Calculated properties

Formula; Symmetry; Case; Theory; Remark; Substitution energy [eV]
C14 Be2W; P63/mmc; Zr substituting for W, 1 in 12; revTPSS; doubtful: it includes the strain energy of another functional's geometry; 1.35
CaYAuSeTe2; Cmcm; Hg substituting for Au, 1 in 6; HSE06 hybrid DFT; doubtful: it includes the strain energy of another functional's geometry; 1.28
Rh-Al compound Rh2Al5; P63/mmc; point defect Mg_{Al} (next to 8 Al and 4 Rh), on 1 of 20 sublattice sites; HSE06 hybrid DFT; -; 0.63
indium aluminum antimonide In3AlSb4; Cm; point defect P_{Sb} (site 6 of 8), on 1 of 16 sublattice sites; HSE06 hybrid DFT; doubtful: it includes the strain energy of another functional's geometry; 0.04